Simulation summary

vdW-DF2 run on RuCpEt(CO)2 adsorbed on bare Co(0001), undissociated, 0.68 molecules/nm² (remark: the same calculation in r2SCAN+rVV10 missed its lab check) finished: adsorbate binding energy E_b (more negative = stronger binding) = -0.51 eV
ωB97M-V//r2SCAN+rVV10 run on aniline adsorbed on bare hexagonal La2O3(0001), undissociated, 0.83 molecules/nm² finished: adsorbate binding energy E_b (more negative = stronger binding) = -1.16 eV
r2SCAN+rVV10 run on SiH3(NiPr2) adsorbed on Si(100)-(2×1), with one H on each dimer atom, coverage 0.85 per nm², intact (remark: not checked against measurements) finished: adsorbate binding energy E_b (more negative = stronger binding) = -0.44 eV
RPBE//rev-vdW-DF2 run on Br atom adsorbed on the Al-terminated Al3Ti(110) surface (remark: the same calculation in rev-vdW-DF2 missed its lab check) finished: adsorption energy ΔE_ads (exothermic negative) = -2.84 eV, ΔE_form (ref. HBr(g) and H2(g)) = -1.24 eV
optB88-vdW//rev-vdW-DF2 run on C2H4 adsorbed on Rh(111) precovered with 4.0 C per nm², 1.01 nm² cell (remark: the same calculation in rev-vdW-DF2 missed its lab check on clean surfaces) finished: adsorption energy ΔE_ads (exothermic negative) = -1.11 eV, E_ads − E_ads(clean surface), positive if weaker = 0.11 eV
r2SCAN+rVV10 run on CO adsorbed on bare amorphous InGaZnO4, coverage 0.86 per nm², intact (remark: not checked against measurements; one small patch, and a learned potential made the glass; a bond of the surface opens) finished: adsorbate binding energy E_b (more negative = stronger binding) = -1.13 eV
optB88-vdW//rev-vdW-DF2 run on MoOBr2* on O-precovered Mo(110), 8.0 O nm⁻², 1.12 nm² of surface per periodic cell (remark: the same calculation in rev-vdW-DF2 missed its lab check on clean surfaces) finished: adsorption energy ΔE_ads (exothermic negative) = -3.79 eV
RPBE-D3//r2SCAN+rVV10 run on Cl2 on non-crystalline Si3N4 with surface densities of 4.3 NH2 and 4.3 NH per nm², undissociated, 0.86 molecules/nm² (remark: not checked against measurements; one small patch, and a learned potential made the glass; the surface is metastable, as it has a lower form) finished: adsorbate binding energy E_b (more negative = stronger binding) = -1.01 eV
rev-vdW-DF2 run on AlMe2(OiPr) adsorbed on Ru(0001), with a full layer of H in fcc hollows, coverage 0.99 per nm², intact (remark: not checked against measurements; counts from the monomer, though the vapour can be largely dimers; at best metastable, as a reacted form is lower in r2SCAN+rVV10) finished: adsorbate binding energy E_b (more negative = stronger binding) = -0.67 eV
rev-vdW-DF2//r2SCAN+rVV10 run on NH2 on the clean bixbyite Y2O3(111) surface, undissociated, 0.52 molecules/nm² (remark: not checked against measurements) finished: adsorbate binding energy E_b (more negative = stronger binding) = -1.19 eV
HSE06-D3//r2SCAN+rVV10 run on pyridine adsorbed on a free monolayer of WS2, undissociated, 0.72 molecules/nm² (remark: not checked against measurements) finished: adsorbate binding energy E_b (more negative = stronger binding) = -0.68 eV
rev-vdW-DF2//r2SCAN+rVV10 run on Si(nPr)Cl3 adsorbed on α-cristobalite SiO2(101) with 4.9 single silanols per nm², undissociated, 0.61 molecules/nm² (remark: the same calculation in r2SCAN+rVV10 missed its lab check) finished: adsorbate binding energy E_b (more negative = stronger binding) = -0.54 eV
rev-vdW-DF2 run on I_ad on the Ni/Si-terminated (111) facet of NiSi (remark: this method missed its lab check) finished: adsorption energy ΔE_ads (exothermic negative) = -2.80 eV, ΔE_form (ref. HI(g) and H2(g)) = -1.67 eV
rev-vdW-DF2//r2SCAN+rVV10 run on AlMe2Cl adsorbate on Ge(100)-(2×1) with every dimer atom carrying one Cl, undissociated, 0.78 molecules/nm² (remark: not checked against measurements; counts from the monomer, though the vapour can be largely dimers; at best metastable, as a reacted form is lower in r2SCAN+rVV10) finished: adsorbate binding energy E_b (more negative = stronger binding) = -0.48 eV
rev-vdW-DF2 run on trimethylchlorosilane (TMCS) on a bare (110)-oriented NiAl substrate, undissociated, 1.08 molecules/nm² (remark: the same calculation in r2SCAN+rVV10 missed its lab check) finished: adsorbate binding energy E_b (more negative = stronger binding) = -0.42 eV
HSE06-D3//r2SCAN+rVV10 run on TiCl4 adsorbed on the clean NiO(100) surface, undissociated, 0.73 molecules/nm² (remark: not checked against measurements; no Hubbard U) finished: adsorbate binding energy E_b (more negative = stronger binding) = -2.81 eV